Calculated properties

* YPdAs2 (yttrium palladium arsenide) in C2/m, neutral Y(Pd) defect, periodic cell with 32 atoms: HSE06 (remark: doubtful: the cells may differ in a second way, such as a distortion that only some of them made, so their differences needn't come from the stated change) density of states within about 0.4 eV of the Fermi energy 0.420 states/eV per atom
* SrPt4Ge2 (strontium platinum germanide) in P42/mnm, neutral V(Sr) defect, periodic cell with 28 atoms: PBEsol density of states within about 0.4 eV of the Fermi energy 0.387 states/eV per atom
* VTaO4 (vanadium tantalum oxide) in P21/c: OFR2 density of states within about 0.4 eV of the Fermi energy 0.232 states/eV per atom, spin polarisation near the Fermi level 98.57 %, maximum local spin moment 1.808 Bohr magnetons
* ordered Ti2CS0.5Se0.5 in P-6m2, As(S) defect, site fraction 1/4: HSE06 density of states within about 0.4 eV of the Fermi energy 0.211 states/eV per atom
* FeCo14Ge (iron cobalt germanide) in P4/mmm, neutral V(Co) defect (site 1 of 5), periodic cell with 32 atoms: PBEsol density of states within about 0.4 eV of the Fermi energy 1.279 states/eV per atom, spin polarisation near the Fermi level -53.60 %, net μ_spin per cell 45.33 Bohr magnetons, maximum local spin moment 2.411 Bohr magnetons
* intermetallic BaPd5Au7 in Imm2: LDA density of states within about 0.4 eV of the Fermi energy 0.501 states/eV per atom
* IrPdSi in F-43m, neutral Ir-on-Si antisite, 48-atom cell: r2SCAN+D3(BJ) density of states within about 0.4 eV of the Fermi energy 0.401 states/eV per atom
* intermetallic PtNi2Al3 in Pmmm: MS-B86bl density of states within about 0.4 eV of the Fermi energy 0.410 states/eV per atom
* Hf3Zr4TiN8 in Cm: r2SCAN+SOC density of states within about 0.4 eV of the Fermi energy 0.331 states/eV per atom
* Fe2Co5Si (iron cobalt silicide) in Pbam: r2SCAN+rVV10 density of states within about 0.4 eV of the Fermi energy 0.602 states/eV per atom, spin polarisation near the Fermi level -39.84 %, maximum local spin moment 3.002 Bohr magnetons
* AsBa2GePd6 in R-3m: HSE06 density of states within about 0.4 eV of the Fermi energy 0.305 states/eV per atom
* intermetallic V2Cr3 in I4/mmm, Sn(V) defect, site fraction 1/10: rMS-RPBEl density of states within about 0.4 eV of the Fermi energy 0.876 states/eV per atom
* La4RhIn in C2/c, Al substituting for In, 1 in 4: HSE06 density of states within about 0.4 eV of the Fermi energy 0.792 states/eV per atom
* Co2AlSi2 (cobalt aluminum silicide) in P-3m1, As(Co) defect, site fraction 1/12: PBEsol density of states within about 0.4 eV of the Fermi energy 0.295 states/eV per atom
* intermetallic CrPt2Pd in P4/mmm, neutral V(Cr) defect, periodic cell with 32 atoms: r2SCAN density of states within about 0.4 eV of the Fermi energy 1.177 states/eV per atom, spin polarisation near the Fermi level 36.53 %, net μ_spin per cell 20.36 Bohr magnetons, maximum local spin moment 3.333 Bohr magnetons
* ordered In0.6Ga0.4P0.2Sb0.8 in R3m: HSE12 density of states within about 0.4 eV of the Fermi energy 0.048 states/eV per atom
* Ge2Sc2Te5 in R3m, Se(Te) defect (site 4 of 5), site fraction 1/20: rVV10 density of states within about 0.4 eV of the Fermi energy 0.235 states/eV per atom
* Ti2V3Fe in R-3m, Nb substituting for Ti, 12.5% Nb: OFR2 density of states within about 0.4 eV of the Fermi energy 0.949 states/eV per atom
* AsCuGeTe in R3m, Si(As) defect, site fraction 1/7: HSE06 density of states within about 0.4 eV of the Fermi energy 0.176 states/eV per atom
* CsCl-type FeSi, In(Fe) defect, site fraction 1/16: PBEsol density of states within about 0.4 eV of the Fermi energy 0.661 states/eV per atom
* Nb5Si3 (niobium silicide) in Fmmm, Mg(Nb) defect (11-fold site), site fraction 1/20: HSE06 density of states within about 0.4 eV of the Fermi energy 0.282 states/eV per atom
* MoRh2 in Cmcm, neutral O interstitial, 36-atom cell: r2SCAN density of states within about 0.4 eV of the Fermi energy 0.721 states/eV per atom
* Hf3PdNiCuAl3 in P-6: r2SCAN density of states within about 0.4 eV of the Fermi energy 0.514 states/eV per atom
* intermetallic Y3Cu2Ga7 in C2/m: PBEsol (remark: doubtful: it relaxed to a cell whose proportions differ from the given one's by over 8%) density of states within about 0.4 eV of the Fermi energy 0.324 states/eV per atom